First-principles data

formula; symmetry; method; formation energy [eV/atom]
Li5CrO4 (lithium chromium oxide); P2/m; r2SCAN+U; -2.1
SrZn2N2 (strontium zinc nitride); C2/m; r2SCAN; -0.4
Fe-Rh-Pt compound Fe3Rh4Pt; Pmma; r2SCAN; -0.1
Ti-Fe-Pd-Ga compound TiFePdGa; F-43m; r2SCAN; -0.5
AlMo4Te4Se4; F-43m; r2SCAN; -0.6
NbRhAs2 (niobium rhodium arsenide); Pnma; r2SCAN; -0.7
Ag2Sn; I4/mmm; r2SCAN; 0.1
Sc7C2Sb3; Cmmm; r2SCAN; -0.9
Cs2OsF6; P-3m1; r2SCAN; -2.5
HgGa2Te2S2; C2; r2SCAN+rVV10; -0.5
NiPd4Pt3; I4/mmm; r2SCAN; 0.0
CsNiThSe3 (cesium nickel thorium selenide); P-1; r2SCAN+rVV10; -1.5
CaMo13P9 (calcium molybdenum phosphide); P-6m2; r2SCAN; -0.6
Tl4Ce3MnS8 (thallium cerium manganese sulfide); R-3m; r2SCAN+rVV10; -1.4
MgAg2Zn2; C2/m; r2SCAN; -0.1
LiGaPo2; I-42d; r2SCAN+rVV10; -0.5
Fr2NaYCl6 (francium sodium yttrium chloride); Fm-3m; r2SCAN+rVV10; -2.5
Mg-Hf-Zn compound MgHf2Zn3; P4/mmm; r2SCAN; -0.2
BiSeCl; Pnma; r2SCAN+rVV10; -0.8
Sr2CuNSe; P4/mmm; r2SCAN; -1.2
LiNpHfS4; Imma; r2SCAN; -1.9
USbS4; C2/m; r2SCAN+rVV10; -1.0
Rh3Bi2S2; R-3m; r2SCAN; -0.4
PuMgSnH (plutonium magnesium tin hydride); P4/nmm; r2SCAN; -0.5
Pb3MgTa2O9 (lead magnesium tantalum oxide); P-3m1; r2SCAN; -2.4
Hf-Ti-Ru compound HfTi5Ru6; Immm; r2SCAN; -0.8
C14H11N3O2S; P-1; r2SCAN+rVV10; 0.0
Na3YbCl6 (sodium ytterbium chloride); R3; r2SCAN+rVV10; -2.3
Sc-Mg-Al compound Sc2Mg3Al3; Pm; r2SCAN; -0.2
Sn5As4S; I4/mmm; r2SCAN; -0.1
Ba-Au-Zn compound BaAuZn2; Cmcm; r2SCAN; -0.4
Pd-In compound PdIn3; Cmcm; r2SCAN; -0.3